At the PBEsol+DMFT level, SrTi$_{2}$O$_{4}$ in Cmcm shows a long-time d-shell moment in the paramagnet (maximum over sites) of 0.251 μ_B, a highest instantaneous on-site magnetic moment of the d electrons of 1.330 μ_B and a quasi-particle mass in units of the bare band mass of 1.498.
At the PBEsol level, Pd2PtNi5 in Cmmm shows a D(E) averaged from about 0.2 eV below to about 0.2 eV above E$_{F}$ of 1.602 states/eV per atom, a spin polarization near the Fermi level of -71.35 % and a largest on-site spin moment of 0.794 μ_B.